DFT results

* rock-salt PbSe [Fm-3m], (110) surface, 4.4 Å film: rVV10 (remark: doubtful: it includes the strain energy of another functional's geometry) surface energy γ 0.40 J/m²
* HfZr2N3 [I4/mmm], N-site C (CN) (next to 4 Hf and 2 Zr), doped with 6.67% carbon: r2SCAN DOS near EF (about ±0.4 eV) 0.286 states/eV per atom
* Ti3HfCN3 [R3m], neutral N monovacancy (VN) (site 3 of 3), vs. pure elements, 32 atoms/cell: r2SCAN E_form 3.08 eV
* wurtzite BP, (10-10) surface plane, thickness t = 13.9 Å: r2SCAN computed E_gap 0.69 eV; vs measured: bulk BP (zinc blende, F-43m): band gap 2.0 eV
* CuPt-ordered In0.5Ga0.5Sb, (11-20) surface plane, thickness t = 6.8 Å: HSEsol E_vac − E_CBM 4.39 eV
* PtPdSe2S2 [Pc], sheet, 2 layers: rev-vdW-DF2 computed Eg^dir 0.933 eV
* MoWSe3Te [P3m1]: PBE+D3(BJ) length of lattice vector a 3.328 Å, lattice parameter c 25.94 Å
* Ge3Si11 [Cm], neutral Ge monovacancy (VGe) (site 1 of 3), 56-atom cell, Ge-rich growth conditions: r²SCAN+rVV10 (remark: doubtful: it includes the strain energy of another functional's geometry) E_form 3.84 eV
* Ti2PdZn [P4/mmm], (110) surface plane, thickness t = 6.8 Å: PBEsol average nearest-neighbour interatomic distance 2.638 Å, separation of the film's two opposite outermost atomic planes 4.998 Å, smallest interatomic separation 2.610 Å
* Ir2NbVO8 [Pmmm], O-site F (F_{O}) (next to 1 Ir and 2 Nb), sublattice concentration 1/16: AM05 DOS near EF (about ±0.4 eV) 0.435 states/eV per atom, spin polarisation of the electronic states near the Fermi level 26.08 %, net spin magnetization integrated over the cell 1.196 μB, largest on-site spin moment 0.789 μB
* ordered Mg0.75Zn0.25O, (100)-cut slab, with a thickness of about 8 Å: PBE length of lattice vector a 4.268 Å, b-axis length 8.558 Å, average nearest-neighbour interatomic distance 2.114 Å, separation of the outermost nuclei along the surface normal 6.545 Å
* Y4Sc2In2SN7 [I4mm], middle pair: PET-OMat-S (machine-learned potential) pair interaction energy E_int (negative values indicate attraction) 1.151 eV